Computed values

Crystal  Space group  Functional  E_form [eV/atom]
orthorhombic PrRhGe  Pnma  DFT (r2SCAN)  -0.92
rhombohedral Pt3Au2  R-3m  DFT (r2SCAN)  0.03
monoclinic CuC3N3H5SBr  P21/c  r2SCAN+rVV10  -0.12
monoclinic BaAg(SO4)2  C2/m  DFT (r2SCAN)  -1.69